With r2SCAN, we obtain for Al₄HgO₇ (C2/c) an atomic volume of 12.4 A^3/atom. With r2SCAN+rVV10, we obtain for CuPt7Sn8Te8 (P1) a formation enthalpy of -0.50 eV/atom. With r2SCAN+rVV10, we obtain for Hf₄Li₂Te₉ (P321) a calculated density of 7.15 g/cm3 and a cohesive energy Ec of 4.49 eV/atom. Calculations on RuGe (Pm-3m) with r2SCAN yield an atomic volume of 13.6 A^3/atom. Calculations on Sr₅CsN₁₀ (Cmmm) with r2SCAN+rVV10 yield a total magnetic moment per atom of 0.00 μB per atom. Calculations on SnGa₂Co₂Ge (R3m) with PBEsol yield a total magnetic moment per atom of 0.00 μB per atom. Calculations on a neutral Cd-site vacancy (V_Cd) in ZnCd₄HgTe₂Se₄ (C2) with r2SCAN+rVV10 yield a total magnetic moment change ΔM upon vacancy formation of 0.00 Bohr magnetons. Calculations on TiNi5Pt5ZnAl8 (I-4m2) with PBEsol yield a formation enthalpy of -0.77 eV/atom. Calculations on Fe₄ScP₂ (P4₂/mnm) with r2SCAN yield a calculated density of 6.01 g/cm3, a decomposition energy (negative if stable) of 18 meV per atom, a cohesive energy Ec of 4.82 eV/atom and a DOS at EF of 0.62 per eV per atom. With r2SCAN, we obtain for Co₇Ge (C2/m) a maximum local magnetic moment of 2.10 Bohr magnetons, a μ_0M_s of 1.66 T, an absolute value of the spin polarization at EF of 65 % and a magnetic energy difference ΔE = E_other − EFM (lowest-energy other order) of 37 meV per magnetic atom. With HSE06, we obtain for Y₅Tl₃O₁₂ (R-3) a total magnetic moment per atom of 0.00 μB per atom. Calculations on Cu7RuV8O32 (C2/m) with r2SCAN+U+rVV10 yield a calculated density of 4.86 g/cm3 and a decomposition energy (negative if stable) of 113 meV per atom. With r2SCAN, we obtain for Cu₂Pt₁₃Ni₃ (P31m) a shear modulus G of 80 GPa and a Young modulus of 216 GPa. With r2SCAN, we obtain for a (0 0 1) slab of Hf₄MgN₅ (I4/m) a surface energy of 1.68 J m-2. Calculations on the (001) surface of HfSiTe (P4/nmm) (slab: large) with RPBE yield a RPBE-calculated adsorption energy E_ads for CO of -0.01 eV. With PBEsol, we obtain for a (10-10) slab of AlNi₂Mg₃La₃ (P-62m) (no spin) an electron work function of 2.76 eV.